Simulation summary

Calculations on Pb(SCN)Cl (P-1) (gap: HSE06, wavelength: 589, thickness: 500) with PBE with spin-orbit coupling, by independent particles and with the shift to HSE06's gap, at long wavelengths yield an independent-particle refractive index with SOC in the long-wavelength limit of 2.28 and an independent-particle birefringence in the long-wavelength limit including SOC of 0.622. With DFT-HSE06, we obtain for KNaH2 (R-3m) a calculated minimum direct band gap of 4.78 eV. In the lab, Al2BaSi2O8 (celsian, C2/c) shows a thermal conductivity of 3.25 W/(m K) (298 K). Calculations on Al2BaSi2O8 (R-3, no. 148) (temperature: 300) with Boltzmann equation in r2SCAN yield a κl,avg (300 K, phonon BTE, r2SCAN) of 6.26 W/(m·K), a r2SCAN phonon thermal conductivity κph in the direction of poorest heat conduction at 300 K of 2.78 W/(m·K), a lattice thermal conductivity anisotropy κ_max/κ_min at 300 K (r2SCAN) of 2.9, a mean relative phonon linewidth at 300 K (r2SCAN) of 1.4 % and a fraction of the phonon thermal conductivity carried by interband tunneling at 300 K (r2SCAN BTE) of 6 %. With r2SCAN+rVV10, we obtain for AgAu(SeO4)2 (P-1) a cell volume per atom of 13.5 Å3/atom. With DFT-r2SCAN, we obtain for LaHoZn2 (Fm-3m) a cell volume per atom of 24.3 Å3/atom. With the learned potential PET-MAD, at its own relaxed structure and not DFT's, we obtain for the palladium hydride PdH2 (Pa-3, no. 205) a mean atomic volume of the MLFF-optimized structure of 7.55 Å3/atom, a formation energy ΔEf with structures relaxed and evaluated by a machine-learned interatomic potential of 0.096 eV atom⁻¹ and a MLIP energy above competing phases (MLIP-relaxed structures) of 152 meV per atom. Calculations on Mn3GeS4 (Pm-3m, no. 221) with r2SCAN, averaged at 300 K yield an average hole effective mass of 0.09 m_e. With DFT-PBEsol, we obtain for Lu2NiRu intermetallic (Fm-3m, no. 225) a net magnetization of 0.00 μ_B/atom. Calculations on ScNbCo2Bi2 intermetallic (I-42d, no. 122) with DFT-HSE06 yield a calculated minimum direct band gap of 1.36 eV. Calculations on the potassium tungsten oxide KWO3 (Pm-3m, no. 221) with DFT-r2SCAN yield a D_calc of 7.45 g/cc, a decomposition energy (negative if stable) of -18 meV per atom, a cohesion energy of 5.80 eV atom⁻¹ and a total density of states (TDOS) at EF of 0.20 per eV per atom. With PBEsol against the same mixture, we obtain for SrTl3 intermetallic (Pm-3m, no. 221) (compare: mixture) a formation energy with respect to competing phases (PBEsol) of 7 meV per atom. Calculations on the cesium bismuth mercury selenide CsBiHgSe3 (Cmcm, no. 63) with r2SCAN with spin-orbit coupling yield a spin splitting at the top of the valence band with the r2SCAN meta-GGA of 0.000 meV, a r2SCAN Rashba coefficient αR at the valence band maximum of 0.00 eV Å, a spin splitting at the bottom of the conduction band with the r2SCAN meta-GGA of 0.000 meV, a CBM Rashba splitting parameter calculated with r²SCAN of 0.00 eV Å and a valley splitting at the valence band maximum (r2SCAN) of 0.000 meV. Calculations on ZrOF2·6H2O (P2/m, no. 10) with r2SCAN+rVV10 yield a calculated band-gap energy of 4.43 eV. Calculations on BaCrS3 (P63/mmc) with a learned potential, on a structure that the potential relaxed and DFT didn't yield a volume of the MLFF-optimized structure without DFT optimization of 21.21 Å3/atom, an E_f (MLIP energy and geometry, not DFT-relaxed) of -1.381 eV atom⁻¹ and a machine-learned force field energy above the hull of competing phases (MLFF-optimised geometry, not optimised by DFT) of 89 meV per atom. Calculations on V3Fe5H (P4/mmm) with DFT-r2SCAN yield a cell volume per atom of 11.2 Å3/atom. With DFT-r2SCAN, we obtain for Mn2AuZn intermetallic (Fm-3m, no. 225) a cell volume per atom of 15.5 Å3/atom.